monoclinic SnPO3F (space group P21/c, no. 14), oxygen on the fluorine site | r2SCAN+rVV10 with HSE06 band edges | ZPL position for electron capture by a center of charge 0 2.90 eV | structural relaxation energy after a defect of charge 0 captures an electron 1.64 eV | mean phonon energy ħω for electron capture at q = 0 59 meV | classical electron capture barrier ΔE_b (initial charge 0) 0.24 eV | emission peak energy for radiative electron capture in charge state 0 1.25 eV | emission linewidth at room temperature for electron capture by the 0 charge state 0.81 eV
cubic Y2O3 (space group Ia-3, no. 206), zirconium dopant on an yttrium site complexed with a silicon dopant on an yttrium site | hybrid DFT (HSE06) (remark: shallow levels aren't counted) | max. stable charge state 3 e | lowest stable charge state q_min -2 e
cubic V6CoGa (space group Pm-3, no. 200), (100) face, terminated by a half layer of V over V2Co | DFT (r2SCAN) | vacuum work function 4.28 eV
Y3Au3Bi4 (space group I-43d), interstitial Bi, in the growth that favours it most | r2SCAN+rVV10 with HSE06 band edges (remark: further charges may be stable) | ΔH_f (E_F = E_VBM + E_g/2) 2.61 eV
trigonal SrBi2O6 (space group P-31m, no. 162), (10-10) face, terminated by a half layer of SrO2 over Bi, from the bulk band edges | DFT (r2SCAN) | ionization potential (IP) 6.83 eV
alpha-Al2O3, hydrogen dopant on an oxygen site | r2SCAN with HSE06 band edges (remark: further charges may be stable) | free-to-bound emission linewidth at room temperature (hole capture in charge state 0) 1.12 eV
rhombohedral Ba2MgC6O6N6 (space group R-3, no. 148), cobalt dopant on a magnesium site | r2SCAN with HSE06 band edges | number of singly occupied orbitals in the 0 charge state 3 | number of singly occupied orbitals in the -1 charge state 2
orthorhombic WO3 (space group Pbcm, no. 57), (010) face, terminated by O over W, from the bulk band edges | DFT (r2SCAN) | electron affinity 6.16 eV; vs experiment: WO3 (P21/c): electron affinity = 6.4 eV